Crystal, System, Theory, Remark, Result
clean TiN(100), "reaction Ru(dmbd)(CO)3 → Ru(CO)3* + dmbd* (Ru(dmbd)(CO)3 = tricarbonyl(2,3-dimethylbutadiene)ruthenium) at a full inhibitor layer of butanethiol (bound by BuSH → C4H9S* + ½ H2; 5.6 per nm²), 1.78 nm² supercell, gas pressure 10 Pa", transition-state theory on rev-vdW-DF2//r2SCAN+rVV10, "not checked against measurements; from a constrained structure, not a true saddle; its electronic state is in doubt; the inhibitors move aside, over an unknown barrier; the reference layer relaxed to a lower form; with estimated vibrations", log10 of the rate constant from the adsorbed state in s⁻¹ at 250 °C -53.2
"amorphous Al2O3 with 7.2 OH per nm², carrying the product of MoCl5 → MoCl4* + Cl* (with one of the surface's O pulled off it and onto the Mo in the product's settled form, so that the unit has no bond to the surface)", "reaction MoOCl4* + H2 → MoHCl4(OH)*, 1.11 nm² supercell, gas pressure 10 Pa", transition-state theory on optB88-vdW//r2SCAN+rVV10, not checked against measurements; one patch of a glass that a learned potential made; the precursor's own reaction is doubtful; the slab has a lower form; with estimated vibrations, log10 of the rate constant from the adsorbed state in s⁻¹ at 250 °C -8.8
amorphous TiO2 surface bearing 4.1 OH groups per nm², "reaction O-[C6H11]* + Ru(EtCp)2 → O-Ru(EtCp)* + [C6H11]EtCp (Ru(EtCp)2 = bis(ethylcyclopentadienyl)ruthenium) at a full inhibitor layer of 3-hexyne (bound by hexyne + H* → C6H11*; 2.7 per nm²), less one molecule per cell,, 1.46 nm² supercell, gas pressure 10 Pa", transition-state theory on HSE06-D3(BJ)//r2SCAN+rVV10, not checked against measurements; an unconfirmed saddle; one patch of a glass that a learned potential made; with estimated vibrations, log10 of the rate constant from the adsorbed state in s⁻¹ at 250 °C -13.1
amorphous SiO2 surface bearing 4.1 OH groups per nm², "reaction O-H* + MoO2Cl2 → O-MoO2Cl* + HCl at a full inhibitor layer of butyltrihydroxysilane (bound by Si(nBu)(OH)3 + H* → SiC4H11O2* + H2O; 2.8 per nm²), 1.45 nm² supercell, gas pressure 10 Pa", transition-state theory on rev-vdW-DF2//r2SCAN+rVV10, not checked against measurements; an unconfirmed saddle; one patch of a glass that a learned potential made; the slab has a lower form; with estimated vibrations, log10 of the rate constant from the adsorbed state in s⁻¹ at 400 °C 3.1
bare Mo(110) slab, "reaction Mo(NtBu)2(NMe2)2 → Mo(NtBu)(NMe2)2* + NtBu* (Mo(NtBu)2(NMe2)2 = bis(tert-butylimido)bis(dimethylamido)molybdenum) at a full inhibitor layer of aniline (bound by aniline → C6H6N* + ½ H2; 2.6 per nm²), 1.54 nm² supercell, gas pressure 10 Pa", transition-state theory on optB88-vdW//r2SCAN+rVV10, "not checked against measurements; from a constrained structure, not a true saddle; its electronic state is in doubt; with estimated vibrations", log10 of the rate constant from the adsorbed state in s⁻¹ at 250 °C -59.5
"amorphous Si3N4 film surface with NH2 and NH site densities of 4.3 and 4.3 nm⁻², respectively", "reaction N-H* + Ru(tmm)(CO)3 → N-Ru(CO)3(tmm·H)* (Ru(tmm)(CO)3 = tricarbonyl(trimethylenemethane)ruthenium) at a full inhibitor layer of 2,2,6,6-tetramethyl-3,5-heptanedione (enol) (bound by Hthd + NH2* → C11H19O2* + NH3; 1.7 per nm²), 1.16 nm² supercell, gas pressure 10 Pa", transition-state theory on ωB97M-V//r2SCAN+rVV10, "not checked against measurements; from a constrained structure, not a true saddle; its edge-sharing tetrahedra may be unusually reactive; one patch of a glass that a learned potential made; the slab has a lower form; with estimated vibrations", log10 of the rate constant from the adsorbed state in s⁻¹ at 250 °C -28.1
bare Cu(111) slab, "reaction Hf(OtBu)4 → Hf(OtBu)3* + OtBu* (Hf(OtBu)4 = tetrakis(tert-butoxo)hafnium) at a full inhibitor layer of 3-hexyne (bound by hexyne → C6H9* + ½ H2; 2.7 per nm²), less one molecule per cell,, 1.48 nm² supercell, gas pressure 10 Pa", transition-state theory on optB88-vdW//r2SCAN+rVV10, "not checked against measurements; the inhibitors move aside, over an unknown barrier; with estimated vibrations", log10 of the rate constant from the adsorbed state in s⁻¹ at 250 °C -7.7
bare Ru(0001) slab, "reaction [C2H3O2]* + Ti(NMe2)4 → NMe2* + [C2H3O2]Ti(NMe2)3* (Ti(NMe2)4 = tetrakis(dimethylamido)titanium) at a full inhibitor layer of acetic acid (bound by AcOH → C2H3O2* + ½ H2; 7.6 per nm²), less one molecule per cell,, 1.57 nm² supercell, gas pressure 10 Pa", transition-state theory on rev-vdW-DF2//r2SCAN+rVV10, not checked against measurements; with estimated vibrations, log10 of the rate constant from the adsorbed state in s⁻¹ at 250 °C -14.8
amorphous HfO2 surface bearing 6.7 OH groups per nm², "reaction O-[C3H7Cl2Si]* + HfCp(NMe2)3 → O-Hf(C5H5)(NMe2)2* + [C3H7Cl2Si]NMe2 (HfCp(NMe2)3 = (cyclopentadienyl)tris(dimethylamido)hafnium) at a full inhibitor layer of trichloro(propyl)silane (bound by Si(nPr)Cl3 + H* → SiC3H7Cl2* + HCl; 2.5 per nm²), 1.19 nm² supercell, gas pressure 10 Pa", transition-state theory on HSE06-D3(BJ)//r2SCAN+rVV10, "not checked against measurements; from a constrained structure, not a true saddle; one patch of a glass that a learned potential made; with estimated vibrations", log10 of the rate constant from the adsorbed state in s⁻¹ at 250 °C -28.6
"amorphous Si2N2O with 1.7 NH2, 3.4 OH and 3.4 NH per nm²", "reaction N-H* + RuO4 → N-RuO3(OH)*, 1.18 nm² cell, gas at 10 Pa", transition-state theory on optB88-vdW//r2SCAN+rVV10, r2SCAN+rVV10 missed its lab check on sticking probabilities; an electron probably moves on adsorption; its edge-sharing tetrahedra may be unusually reactive; one patch of a glass that a learned potential made; the slab has a lower form; with estimated vibrations, log10 of the rate constant from the adsorbed state in s⁻¹ at 250 °C 0.1
bare W(110) slab, "reaction MoF6 → MoF5* + F* at a full inhibitor layer of trimethoxy(propyl)silane (bound by Si(nPr)(OMe)3 → SiC5H13O2* + CH2O* + ½ H2; 2.0 per nm²), 1.48 nm² supercell, gas pressure 10 Pa", transition-state theory on rev-vdW-DF2//r2SCAN+rVV10, "not checked against measurements; from a constrained structure, not a true saddle; the adsorbed precursor is ionized, so this holds only at about one per cell; the inhibitors move aside, over an unknown barrier; with estimated vibrations", log10 of the rate constant from the adsorbed state in s⁻¹ at 400 °C 12.5
"amorphous Ta2O5 with 4.7 OH per nm², carrying the product of O-H* + Ru(tmm)(CO)3 → O-Ru(CO)3(tmm·H)*", "reaction Ru(CO)3(tmm·H)* + H2 → RuH(CO)3* + tmm·H2, 1.27 nm² cell, gas at 10 Pa", transition-state theory on rev-vdW-DF2//r2SCAN+rVV10, not checked against measurements; one patch of a glass that a learned potential made; the slab has a lower form; with estimated vibrations, log10 of the rate constant from the adsorbed state in s⁻¹ at 250 °C -2.3
bare C54-TiSi2(001), "reaction Si(nPr)(OMe)3 → Si(nPr)(OMe)2* + OMe* (Si(nPr)(OMe)3 = trimethoxy(propyl)silane), 1.57 nm² cell, gas at 10 Pa", transition-state theory on rev-vdW-DF2//r2SCAN+rVV10, "this method missed its lab check on sticking probabilities; a lower, reacted state exists; includes a rearrangement of the surface; the slab has a lower form", "log10 of the rate constant from the adsorbed state in s⁻¹ at 250 °C 12.3; log10 of the site-normalised forward rate (s⁻¹) at 250 °C, reverse step neglected 4.3"
"Si(100)-(2×1), with one H on each dimer atom", "reaction hexyne → C6H10* (in which the surface's Si-Si bond parts; hexyne = 3-hexyne), 1.18 nm² cell, gas at 10 Pa", transition-state theory on optB88-vdW//r2SCAN+rVV10, r2SCAN+rVV10 missed its lab check on sticking probabilities; with estimated vibrations, log10 of the rate constant from the adsorbed state in s⁻¹ at 250 °C -5.7
"monoclinic ZrO2(-111), hydroxylated (4.5 bridging OH per nm²)", "reaction O-[C4H12NSi]* + HfCl4 → O-HfCl3* + [C4H12NSi]Cl* at a full inhibitor layer of bis(dimethylamino)dimethylsilane (bound by SiMe2(NMe2)2 + H* → SiC4H12N* + C2H7N; 2.3 per nm²), less one molecule per cell,, 1.33 nm² supercell, gas pressure 10 Pa", transition-state theory on rev-vdW-DF2//r2SCAN+rVV10, not checked against measurements; with estimated vibrations, log10 of the rate constant from the adsorbed state in s⁻¹ at 250 °C -10.2